Computed values

HgCd2F6 in P-6, interstitial H by a hydrogen-like model (on r2SCAN+rVV10's band mass) (remark: a hydrogen-like estimate) => ionisation energy of the defect's deepest level with respect to the nearer band edge (HSE06) 0.02 eV, H_i donor depth below the CBM, calculated with the HSE06 hybrid functional 0.02 eV